DFT results

Compound	Space group	Functional	Average volume per atom [Å³/atom]
KNa5Ra3Ba6Hg3As6S6	P31m	r²SCAN	33